Simulation summary

2H-tin(IV) sulfide | vdW-DF-cx | ρ_calc 4.45 g/cm³ | E_hull (compound itself excluded from the hull) -48 meV per atom; vs observed: density = 4.5 g/cm³ (hexagonal)
V5GeSi2 (No. 140) | DFT (PBEsol) | ρ_calc 6.10 g/cm³ | E_hull (compound itself excluded from the hull) 41 meV per atom | Fermi-level density of states 0.58 per eV per atom
Na2Sm2Ti3O10 (I4/mmm) | HSE06 hybrid DFT | ρ_calc 5.28 g/cm³ | E_hull (compound itself excluded from the hull) 49 meV per atom
Ba3LaV3O12 (No. 8) | r2SCAN+rVV10 | ρ_calc 5.13 g/cm³ | E_hull (compound itself excluded from the hull) 48 meV per atom | cohesive energy Ec 6.34 eV atom⁻¹
AgZnInSe3 (No. 122) | r2SCAN+rVV10 | ρ_calc 5.65 g/cm³ | E_hull (compound itself excluded from the hull) 15 meV per atom | cohesive energy Ec 3.19 eV atom⁻¹
Cr2B3 (No. 63), without spin polarization | r2SCAN meta-GGA | ρ_calc 5.87 g/cm³ | cohesive energy Ec 5.44 eV atom⁻¹ | Fermi-level density of states 0.60 per eV per atom; vs observed: Cr2B3 (orthorhombic, Cmcm): density = 5.6 g/cm³
ilmenite-type zinc metagermanate (No. 148) | r2SCAN meta-GGA | ρ_calc 6.26 g/cm³ | E_hull (compound itself excluded from the hull) 16 meV per atom | cohesive energy Ec 4.53 eV atom⁻¹
Ge23RuO48 (C2) | r2SCANh | ρ_calc 4.30 g/cm³ | E_hull (compound itself excluded from the hull) 95 meV per atom
Er2AgAl3 (R-3m) | r2SCAN meta-GGA | ρ_calc 7.35 g/cm³ | E_hull (compound itself excluded from the hull) 10 meV per atom | Fermi-level density of states 0.54 per eV per atom
DyCdIn (No. 189) | r2SCAN meta-GGA | ρ_calc 8.75 g/cm³ | E_hull (compound itself excluded from the hull) -36 meV per atom | Fermi-level density of states 0.13 per eV per atom
MgNi2-type ZrFe2 | r2SCAN meta-GGA | ρ_calc 7.50 g/cm³ | E_hull (compound itself excluded from the hull) -79 meV per atom | cohesive energy Ec 5.20 eV atom⁻¹ | Fermi-level density of states 0.61 per eV per atom; vs observed: ZrFe2 (C15 Laves, Fd-3m): density = 7614 kg/m³ (polycrystal, X-ray density)
Mn3TeO8 (P1) | r2SCAN+U | ρ_calc 5.63 g/cm³ | E_hull (compound itself excluded from the hull) 29 meV per atom
Sr2PaO4 (No. 55) | r2SCAN+rVV10 | ρ_calc 6.82 g/cm³ | E_hull (compound itself excluded from the hull) -8 meV per atom | cohesive energy Ec 6.60 eV atom⁻¹
Sc3Rh5B2 (P4/mbm) | r2SCAN+rVV10 | ρ_calc 8.15 g/cm³ | E_hull (compound itself excluded from the hull) -57 meV per atom | cohesive energy Ec 6.38 eV atom⁻¹ | Fermi-level density of states 0.35 per eV per atom
bct protactinium metal | r2SCAN meta-GGA | ρ_calc 15.67 g/cm³ | E_hull (compound itself excluded from the hull) 1 meV per atom | cohesive energy Ec 6.37 eV atom⁻¹ | Fermi-level density of states 2.16 per eV per atom; vs observed: density = 15.4 g/cm³ (293 K, given as specific gravity), cohesive energy = 606.7 kJ/mol (tetragonal, 298 K, standard enthalpy of atomisation)
InSiS3 (No. 162) | r2SCAN meta-GGA | ρ_calc 3.45 g/cm³ | E_hull (compound itself excluded from the hull) 14 meV per atom | cohesive energy Ec 3.91 eV atom⁻¹
Nb54B (No. 123), without spin polarization | r2SCAN meta-GGA | ρ_calc 8.49 g/cm³ | cohesive energy Ec 6.43 eV atom⁻¹ | Fermi-level density of states 1.373 per eV per atom
Dy3Ni4Si4 (No. 71) | r2SCAN meta-GGA | ρ_calc 7.68 g/cm³ | E_hull (compound itself excluded from the hull) 0 meV per atom | Fermi-level density of states 0.61 per eV per atom
Tm10S19 (No. 86) | r2SCAN+rVV10 | ρ_calc 6.84 g/cm³ | E_hull (compound itself excluded from the hull) -14 meV per atom
V2Si (No. 62) | r2SCAN meta-GGA | ρ_calc 5.41 g/cm³ | E_hull (compound itself excluded from the hull) 40 meV per atom | cohesive energy Ec 5.21 eV atom⁻¹ | Fermi-level density of states 0.25 per eV per atom; vs observed: V2Si (phase not stated): density = 5.48 g/cm³ (288 to 298 K)
V3Mn4Al (No. 229) | r2SCAN meta-GGA | ρ_calc 6.14 g/cm³ | E_hull (compound itself excluded from the hull) -11 meV per atom | cohesive energy Ec 4.12 eV atom⁻¹ | Fermi-level density of states 0.35 per eV per atom
AgBe4Cd3Sn8P16 (No. 82) | r2SCAN meta-GGA | ρ_calc 4.47 g/cm³ | E_hull (compound itself excluded from the hull) 54 meV per atom | cohesive energy Ec 3.34 eV atom⁻¹ | Fermi-level density of states 0.15 per eV per atom
CaFe2Si2 (No. 139) | r2SCAN meta-GGA | ρ_calc 4.37 g/cm³ | E_hull (compound itself excluded from the hull) 33 meV per atom | cohesive energy Ec 4.50 eV atom⁻¹ | Fermi-level density of states 0.37 per eV per atom
MgPt2Ge (No. 194) | r2SCAN meta-GGA | ρ_calc 12.15 g/cm³ | E_hull (compound itself excluded from the hull) 60 meV per atom | cohesive energy Ec 4.88 eV atom⁻¹ | Fermi-level density of states 0.38 per eV per atom
Y3AgN (No. 74) | r2SCAN meta-GGA | ρ_calc 5.96 g/cm³ | E_hull (compound itself excluded from the hull) -5 meV per atom | cohesive energy Ec 4.92 eV atom⁻¹ | Fermi-level density of states 0.76 per eV per atom
ordered InTe0.5Se0.5 (No. 187) | r2SCAN meta-GGA | ρ_calc 5.33 g/cm³ | E_hull (compound itself excluded from the hull) 20 meV per atom | cohesive energy Ec 2.96 eV atom⁻¹
Ti32C24ON8 (No. 8), without spin polarization | r2SCAN meta-GGA | ρ_calc 5.03 g/cm³ | cohesive energy Ec 6.99 eV atom⁻¹ | Fermi-level density of states 0.246 per eV per atom
Hf2TiN3 (No. 139) | r2SCAN meta-GGA | ρ_calc 11.21 g/cm³ | E_hull (compound itself excluded from the hull) 31 meV per atom | cohesive energy Ec 7.19 eV atom⁻¹ | Fermi-level density of states 0.34 per eV per atom
TiVO4 (No. 13) | r2SCAN+U | ρ_calc 4.49 g/cm³ | E_hull (compound itself excluded from the hull) 30 meV per atom
WFeP (No. 62) | DFT (PBEsol) | ρ_calc 12.69 g/cm³ | E_hull (compound itself excluded from the hull) -66 meV per atom | Fermi-level density of states 0.73 per eV per atom
CdAlAsS (No. 160) | r2SCAN+rVV10 | ρ_calc 4.33 g/cm³ | E_hull (compound itself excluded from the hull) -26 meV per atom | cohesive energy Ec 3.54 eV atom⁻¹
CdAsP (No. 24) | r2SCAN+rVV10 | ρ_calc 5.18 g/cm³ | E_hull (compound itself excluded from the hull) 24 meV per atom | cohesive energy Ec 2.78 eV atom⁻¹